DFT results

amorphous InGaZnO4 of low density (4.75 g/cm³), Zn atom (bonded to 4 O; 3.51 Å from the defect) at interstitial H (charge -1; as H on metal; nearest metals Ga at 1.6 Å, Ga at 3.3 Å, Zn at 3.5 Å, Zn at 3.5 Å and Ga at 3.6 Å) by LAK on r²SCAN geometries (remark: such values missed their lab check; a learned potential made the glass; usually not the lowest form at this charge; includes a lasting rearrangement of the glass) -> C_Q(⁶⁷Zn) 18.3 MHz
a-InZnO (In:Zn = 1:3), Zn atom (bonded to 4 O; 3.96 Å from the defect) at interstitial H (charge -1; as a hydroxyl; nearest metals Zn at 2.2 Å, Zn at 2.3 Å, In at 2.5 Å, In at 2.6 Å and In at 2.6 Å) by LAK on r²SCAN geometries (remark: such values missed their lab check; a learned potential made the glass; it may ionize in a larger cell; metals trap two of the electrons, and in HSE06 such forms are almost never as stable as charge +1; includes a lasting rearrangement of the glass) -> C_Q(⁶⁷Zn) 18.4 MHz